DFT results

PdSi2Ti(010) (P2_1/m) (7.0 Å thick) was studied in BLYP, where its work function equals 3.98 eV.

Within GGA-PBE, the (100) surface of La4BiSb (I4mm) (9.4 Å film) is found to have a work function of 2.84 eV.

rock-salt BiLu(001) (15.3 Å thick) was studied in LDA, where its work function equals 4.25 eV.

CHf2N(10-10) (R-3m) (4.6 Å thick) was studied in LDA, where its work function equals 4.49 eV.

CCr2NNb2(110) (P4mm) (8.5 Å thick) was studied in LDA (remark: doubtful), where its work function equals 4.43 eV.

AlGaInSb3(100) (Imm2) (6.6 Å thick) was studied in GGA-PBEsol (remark: doubtful), where its work function equals 4.64 eV.

Within GGA-PBE, Ru2ScSi2Ta(100) (Pmn2_1) (4.0 Å thick) is found to have a work function of 3.95 eV.

As2CoNiSr(100) (I-4m2) (4.0 Å thick) was studied in GGA-PBE, where its work function equals 4.50 eV.